Simulation summary

With LDA on r2SCAN+rVV10 geometries, we obtain for the 180° (010) wall between ferroelectric domains of Pca21 orthorhombic HfO$_2$ (with the tetragonal pattern kept and the polar layers in register, at +1% biaxial strain across the polar axis) (remark: not checked against measurements) an E$_{DW}$ of 402.5 mJ/m² and a domain-wall migration barrier for a one-step shift of the whole wall, with O staying in its cation tetrahedron of 79.9 mJ/m².

Calculations on the 180° domain wall on (100) in polar orthorhombic (Pca21) ZrO2 (with the tetragonal pattern kept and the polar layers shifted by half a cell, at -2% biaxial strain across the polar axis) with LDA on r2SCAN+rVV10 geometries (remark: not checked against measurements; the cell's two walls may interact) yield an E$_{DW}$ of 309.9 mJ/m² and a domain-wall migration barrier for a one-step shift of the whole wall, with O staying in its cation tetrahedron of 27.7 mJ/m².